DFT results

Os₂LaSi₂ [I4/mmm], r2SCAN structure by r²SCAN + SOC → mean Fermi velocity 5.42 ×10⁵ m/s